Computed values

ZrO₂ in the tetragonal P42/nmc structure with Pr replacing 12.5% of the cations, charge-balanced by vacancies on 3.12% of the O sites, stress-free, one quasi-random Zr28Pr4O62 cell by r2SCAN+rVV10 (remark: this method missed its lab check) → mean static dielectric constant at fixed strain 35.7, lowest principal clamped static permittivity ε^S 25.2, ε2^S (static, ε1^S ≤ ε2^S ≤ ε3^S, principal values) 35.7, largest eigenvalue of the static dielectric tensor at fixed strain 46.4
anatase TiO2 with 1 La for Ti and 1 P for Ti in 16 formula units, lowest arrangement found, stress-free, space group P1, the ideal anatase cell's axes a ≤ b, single domain at 0 K and fixed strain by r2SCAN+rVV10 with PBEsol's Born charges and ε∞ (remark: this method missed its lab check; the cell is polar, so this may be a frozen ferroelectric's response) → mean zero-frequency dielectric permittivity ε(0) 39.0, static κ along the a axis 40.0, zero-frequency dielectric constant for E ∥ b 50.2, static dielectric tensor component εcc 26.9
anatase TiO₂ co-doped with 1 Be and 1 W on Ti sites per 16 formula units, lowest arrangement found, stress-free, space group P1, the ideal anatase cell's axes a ≤ b, single domain at 0 K and fixed strain by DFT (LDA) (remark: the same calculation in r2SCAN+rVV10 missed its lab check; the cell is polar, so this may be a frozen ferroelectric's response) → mean zero-frequency dielectric permittivity ε(0) 41.4, static κ along the a axis 49.0, zero-frequency dielectric constant for E ∥ b 50.5, static dielectric tensor component εcc 24.6
Gd- and F-doped o-HfO₂ (Pca2₁), Gd on 12.5% of cation sites and F on 6.25% of anion sites, stress-free, one quasi-random Hf28Gd4O60F4 cell by DFT-r2SCAN → mean static dielectric constant at fixed strain 21.2, static k value along the long a-axis at fixed strain 19.1, εb at fixed strain (static) 22.3, static dielectric constant along the polar c axis at fixed strain 22.3
ZrO₂:Y (Pca2₁, 12.5% cation-site substitution, 3.12% of O sites vacant for charge balance), (001) film at -2% biaxial strain, one quasi-random Zr28Y4O62 cell by r2SCAN+rVV10 (remark: not checked against measurements; a more distorted form of the stress-free polar phase is lower; linear only in small fields) → mean static dielectric constant at fixed strain 31.5, static dielectric constant normal to the film at fixed strain 50.9, static k value along the long a-axis at fixed strain 19.4, εb at fixed strain (static) 24.3, static dielectric constant along the polar c axis at fixed strain 50.9
KNbO₃ in its perovskite form, (110) film at 0% biaxial strain, space group R3m, pseudocubic axes a ≤ b, single domain at 0 K and fixed strain by r2SCAN+rVV10 with PBEsol's Born charges and ε∞ (remark: this method missed its lab check; the cell is polar, so this may be a frozen ferroelectric's response; one mode may be slightly unstable) → mean zero-frequency dielectric permittivity ε(0) 41.3, out-of-plane static dielectric constant 34.1, static κ along the a axis 41.0, zero-frequency dielectric constant for E ∥ b 41.0, static dielectric tensor component εcc 41.9
3.12 cat.% Ca-doped tetragonal Hf₀.₅Zr₀.₅O₂ (P42/nmc) with 1.56% compensating plus 1.56% uncompensated vacancies on the O sites, stress-free, one quasi-random Zr16Hf15CaO62 cell by DFT-HSE06 (remark: the same calculation in r2SCAN+rVV10 missed its lab check; functionals disagree widely) → mean static dielectric constant at fixed strain 76.0, lowest principal clamped static permittivity ε^S 20.6, ε2^S (static, ε1^S ≤ ε2^S ≤ ε3^S, principal values) 71.0, largest eigenvalue of the static dielectric tensor at fixed strain 136.5
polar orthorhombic (Pca21) Hf0.75Zr0.25O2 with Sc on 12.5% of the cation sites and compensating vacancies on 3.12% of the O sites, stress-free, one quasi-random Hf21Zr7Sc4O62 cell by r2SCAN+rVV10 → mean static dielectric constant at fixed strain 25.7, static k value along the long a-axis at fixed strain 19.6, εb at fixed strain (static) 23.8, static dielectric constant along the polar c axis at fixed strain 33.6